When La3MgIn12 [P4/mmm] is calculated with r²SCAN, the volume per atom is 26.4 Å3/atom.

We ran r2SCAN+U+rVV10 on tetragonal Rb2NiBr4Cl2 [#139] and found that its imaginary part of the dielectric constant due to interband transitions at 0.5 eV is 12, its imaginary part of the dielectric constant due to interband transitions at 0.75 eV is 6.4, its imaginary part of the dielectric constant due to interband transitions at 1 eV is 6.5, its imaginary part of the dielectric constant due to interband transitions at 1.25 eV is 3.2, its imaginary part of the dielectric constant due to interband transitions at 1.5 eV is 0.79 and its imaginary part of the dielectric constant due to interband transitions at 2 eV is 0.75.

When hexagonal InGa4Sn [#191] is calculated with r²SCAN, the volume per atom is 22.4 Å3/atom.

We ran HSE06 on rhombohedral Ce3UO8 [#166] and found that its calculated Eg is 0.00 eV.

When YTiZn2 [P4/mmm] is calculated with r²SCAN, the average Bader volume of Y is 17.0 Å^3, the average Bader volume of Ti is 13.3 Å^3 and the average Bader volume of Zn is 22.4 Å^3.

When tetragonal PrGa6 [#125] is calculated with r²SCAN, the volume per atom is 19.9 Å3/atom.

When rhombohedral Na2Sn(BO3)2 [#148] is calculated with r2SCAN shifted to the HSE06 gap, the n⊥c (λ = 589 nm) is 1.70 and the n (E ∥ c, λ = 589 nm) is 1.63.

We ran r²SCAN on cubic Zr6PtSn [#200] and found that its electron occupation of the 4d subshell per zirconium atom is 3.1, its zirconium 4d band centre (filled states only, Fermi level at zero) is -1.40 eV, its electron occupation of the 5d subshell per platinum atom is 8.8, its platinum 5d band centre (filled states only, Fermi level at zero) is -3.45 eV, its electron occupation of the 5s subshell per tin atom is 1.3 and its tin 5s band centre (filled states only, Fermi level at zero) is -8.17 eV.

We ran HSE06 on Sr2CuO2F2 [I4/mmm] and found that its calculated Eg is 2.23 eV.

When SrLa2Co [R3m] is calculated with r²SCAN, the bulk modulus B is 22 GPa.

We ran r²SCAN on monoclinic Sc3NiRh [#11] and found that its NN Ni–Ni separation is 2.34 Å, its first-neighbor distance r(Sc–Ni) is 2.54 Å and its first-neighbor distance r(Sc–Rh) is 2.72 Å.

We ran r²SCAN on trigonal TaMoC [#156] and found that its absolute value of eQV_zz/h at the molybdenum nucleus is 3.66 MHz, its highest pure quadrupole resonance frequency of molybdenum is 1.10 MHz, its main component Vzz of the EFG tensor at C is -0.16 ×10²¹ V/m² and its quadrupole asymmetry parameter for carbon is 0.00.